First-principles data

## InAlP2 [P-4m2, #115], lithium interstitial (Li_{i})
r2SCAN with HSE06 band edges + a hydrogenic model with r2SCAN's band mass results
remark: a lower state may be missing
transition level above valence band (+1/0): 2.22 eV
transition level below conduction band (+1/0): 0.05 eV

## reaction HfHCp(NH)Cl* → HfHCp(NH)* + Cl* on Hf/N-terminated HfN(100)
harmonic transition-state theory on RPBE//rev-vdW-DF2 results
log10 of the forward rate constant in s⁻¹ (200 °C): 8.6
log10 of the forward rate constant in s⁻¹ (300 °C): 9.3
log10 of the forward rate constant in s⁻¹ (400 °C): 9.8
log10 of the backward rate constant in s⁻¹ (300 °C, per site at unit coverages): 7.3

## cyclo[CH(O)CHCHCH2CHCH] adsorbed on Rh(100)
RPBE//rev-vdW-DF2 results
remark: the same calculation in rev-vdW-DF2 missed its lab check
formation energy (against H2O(g), CH4(g) and H2(g)): 7.52 eV

## bare Pt(111) surface, adsorbed product of the step CoCp(CO)2 → Co(C5H5)(CO)* + CO*, adsorbed at a surface density of 0.94 × 10¹⁴ per cm²
r2SCAN on r2SCAN+rVV10 geometries results
remark: not fully relaxed in its magnetic state; the product may have lower forms
work function with the adsorbate: 4.85 eV